First-principles data

We ran DFT (LDA) on TaMoCN (Cm) (at the lattice parameters of TaNbCN) and found that its density of states at the Fermi level is 0.149 states/eV per atom.
When VSnS2Se2 (P-6m2) (at 6 GPa) is calculated with DFT-PBE, the density of states at the Fermi level is 0.365 states/eV per atom, the spin polarisation near the Fermi level is -61.32 % and the largest spin moment on one atom is 0.900 μB.
When anti-CdI2-type Ta2C is calculated with DFT-PBEsol, the density of states at the Fermi level is 0.232 states/eV per atom and the mean Fermi velocity is 4.187 10⁵ m/s.
When ScNbC2 (R-3m) (+1% biaxial strain in the (0001) plane) is calculated with AM05, the density of states at the Fermi level is 0.164 states/eV per atom and the mean Fermi velocity is 5.261 10⁵ m/s.
When EuZrC4 (C2/m) is calculated with PBE+U, the density of states at the Fermi level is 0.264 states/eV per atom, the spin polarisation near the Fermi level is 11.78 % and the largest spin moment on one atom is 6.571 μB.
We ran DFT-PBE on NaEuCd2 (P4/mmm) (at the lattice parameters of NaEuTl2) and found that its density of states at the Fermi level is 0.896 states/eV per atom and its largest spin moment on one atom is 6.626 μB.
We ran DFT-r2SCAN on Ni2Ag3Cu2Ga (Pmmm) and found that its density of states at the Fermi level is 0.283 states/eV per atom.
When TiZrGe (Cmcm) (+2.4% isotropic strain within the (001) plane) is calculated with RPBE (remark: doubtful), the density of states at the Fermi level is 1.381 states/eV per atom.
When CrReO6 (P4/mmm) is calculated with DFT-PBEsol, the density of states at the Fermi level is 0.304 states/eV per atom.
We ran DFT-r2SCAN on C15 TiCo2 (Fd-3m) and found that its density of states at the Fermi level is 1.411 states/eV per atom.
When Cu7Zn (P2/m) is calculated with DFT-PBEsol, the density of states at the Fermi level is 0.296 states/eV per atom.
When L12 PdCu3 (Pm-3m) is calculated with LDA+SOC (remark: doubtful), the density of states at the Fermi level is 0.410 states/eV per atom and the mean Fermi velocity is 6.619 10⁵ m/s.
We ran rSCAN on HfCl3 (R-3) and found that its density of states at the Fermi level is 0.763 states/eV per atom.
When HfZrN (Cmmm) (under 16 GPa pressure) is calculated with LAK, the density of states at the Fermi level is 0.379 states/eV per atom.
We ran DFT-PBEsol on TiNbS4 (Cmmm) and found that its density of states at the Fermi level is 0.486 states/eV per atom.
When Ta2Si (I4/mcm) is calculated with DFT (LDA), the density of states at the Fermi level is 0.528 states/eV per atom.
We ran PBE+D3 on BiGaSe2Te (R3m) and found that its density of states at the Fermi level is 0.087 states/eV per atom.
When WTiN2 (P3m1) (on the lattice of WMoN2) is calculated with DFT-PBEsol, the density of states at the Fermi level is 0.506 states/eV per atom.
When MnCoNi6 (P4/mmm) (+1.6% isotropic strain within the (001) plane) is calculated with DFT-PBEsol (remark: doubtful), the density of states at the Fermi level is 1.094 states/eV per atom.
We ran DFT-PBE on Ga2Se3 (R-3c) (under 2 GPa pressure) and found that its density of states at the Fermi level is 0.013 states/eV per atom.
We ran DFT-PBE on W2VS4Se2 (Cm) and found that its density of states at the Fermi level is 0.426 states/eV per atom.
We ran PBEsol+SOC on Cd3S2Se (P-3m1) (+1.5% biaxial strain in the (10-10) plane, other dimensions held) and found that its density of states at the Fermi level is 0.097 states/eV per atom.
When ZrNbN2 (P3m1) (+0.75% [1-100]/[0001] shear strain) is calculated with DFT (LDA), the density of states at the Fermi level is 0.809 states/eV per atom, the mean Fermi velocity is 2.703 10⁵ m/s, the energy relative to the unstrained cell is 0.104 meV/atom and the shear stress is 0.299 GPa.
We ran DFT-r2SCAN on InAlSn4N2 (P-6m2) (remark: doubtful) and found that its density of states at the Fermi level is 0.287 states/eV per atom.
We ran optB88-vdW on AsVSe4 (P-6m2) (remark: doubtful) and found that its density of states at the Fermi level is 0.273 states/eV per atom.
When WMoN2 (P3m1) is calculated with DFT-PBEsol, the density of states at the Fermi level is 0.326 states/eV per atom.
When IrNiSi2 (Pmn21) is calculated with DFT-PBE, the density of states at the Fermi level is 0.166 states/eV per atom.
We ran PBE+D3(BJ) on WAsI (P-6m2) (under 4 GPa pressure) and found that its density of states at the Fermi level is 0.719 states/eV per atom.
When NaScBi2Sb2 (Amm2) is calculated with DFT-r2SCAN (remark: doubtful), the density of states at the Fermi level is 0.428 states/eV per atom.
We ran DFT-PBE on Si2CGe (R3m) and found that its density of states at the Fermi level is 0.214 states/eV per atom and its mean Fermi velocity is 6.868 10⁵ m/s.
When Nb2S5 (C2/m) is calculated with DFT (LDA), the density of states at the Fermi level is 0.033 states/eV per atom.
When B1 ScP is calculated with DFT-PBE, the density of states at the Fermi level is 0.125 states/eV per atom.